{"compound": "InGaZnO4", "space_group": "P2/m", "system": "interstitial H next to interstitial O, Ga and Zn ordered in rows, charge 0, spin 1/2, about C1 symmetry, nucleus: Ga with 5 O at 1.84 to 2.17 Å, 3.58 Å from the atom with the most spin", "method": "HSE", "remark": "this charge is never the stable one; the isotropic part lacks core polarization", "principal value of A(⁶⁹Ga) closest to zero [MHz]": -15.1, "gallium-69 hyperfine parameter along the principal axis of second-strongest coupling [MHz]": -21.0, "⁶⁹Ga principal hyperfine coupling constant (largest in magnitude) [MHz]": -22.0}
{"compound": "β-gallium oxide", "system": "point defect N_i, charge +2, spin 1/2, about C1 symmetry, nucleus: Ga with 3 O at 1.79 to 1.82 Å and 1 N at 1.98 Å, 1.98 Å from the atom with the most spin", "method": "HSE", "remark": "the isotropic part lacks core polarization", "principal value of A(⁶⁹Ga) closest to zero [MHz]": -36.2, "gallium-69 hyperfine parameter along the principal axis of second-strongest coupling [MHz]": -39.6, "⁶⁹Ga principal hyperfine coupling constant (largest in magnitude) [MHz]": -45.9}